Simulation summary

Q: What does DFT-r2SCAN give for Ge–Se–S glass (30 at.% Ge, 40 at.% Se and 30 at.% S) (remark: a learned potential made the glass)?
A: The static dielectric constant ε_0 is 6.59.

Q: What does r²SCAN with HSE06's shift give for Ge₀.₂₇Si₀.₄₂Te₀.₀₅Se₀.₂₆ glass (remark: a learned potential made the glass; this method failed a lab check: Tauc gap, between like materials)?
A: The calculated Tauc optical gap is 1.03 eV.

Task: estimate the DFT-r2SCAN result for In₀.₇Zn₀.₂Sn₀.₁Ox glass (remark: a learned potential made the glass).
Answer: static dielectric constant ε_0 13.9

Task: estimate the DFT-r2SCAN result for Ge₀.₃₄Si₀.₃₅Te₀.₃₁ glass (remark: a learned potential made the glass).
Answer: static dielectric constant ε_0 17.9